Computed values

When Mg4CaBaAs4 [Cmmm, #65] is calculated with PBEsol+D3, the volume per atom is 23.5 Å³/atom.

We ran rev-vdW-DF2 on BiAs7O12 [P1, #1] (remark: doubtful) and found that its hole effective mass (harmonic mean over directions) is 2.314 m0.

When CuNi2Ca2 [Immm, #71] is calculated with r2SCAN meta-GGA, the ΔH_f is -0.10 eV atom⁻¹.

We ran MACE-MPA-0 (machine-learned potential) on NiCoV2Si2 [P-4m2, #115] ((001) in-plane biaxial strain of -1%) and found that its strain energy is 2.160 meV/atom and its average in-plane stress (tensile positive) is -2.529 GPa.

We ran HSE06 hybrid DFT on BiIn2Te [P4/mmm, #123] (fixed In2BiSe cell) and found that its electronic density of states near the Fermi level (within about 0.2 eV) is 0.282 states/eV per atom and its average Fermi velocity is 11.70 10⁵ m/s.

When Zn2HgPbTe4 [P3m1, #156] is calculated with PET-MAD-S 1.6 (machine-learned potential), the elastic stiffness c11 is 57.13 GPa, the elastic stiffness c12 is 26.50 GPa, the elastic stiffness c13 is 24.37 GPa, the elastic stiffness c33 is 74.92 GPa and the elastic stiffness c44 is -5.41 GPa.

When SnS2 [Fd-3m] (+1.2% shear strain between [001] and [110]) is calculated with r2SCAN meta-GGA, the strain energy is 0.409 meV/atom and the τ is 0.465 GPa.

When HgMgTe2 [Aem2, #39] is calculated with HSE06 hybrid DFT, the ΔH_f is -0.65 eV atom⁻¹.

We ran HSE06 hybrid DFT on Sn2HfSiO8 [Pmm2, #25] and found that its theoretical E_gap is 3.79 eV.

When TaMg2O3 [P-3m1, #164] is calculated with DFT-LDA, the volume per atom is 9.4 Å³/atom.

When double perovskite barium indium niobate is calculated with DFT (PBEsol), the theoretical E_gap is 3.63 eV.

When W2TiCr2N5 [P3m1, #156] (P3m1 chemical order, 5% hetero-pairs) is calculated with r2SCAN meta-GGA, the net magnetic moment μ is 0.26 μB/atom.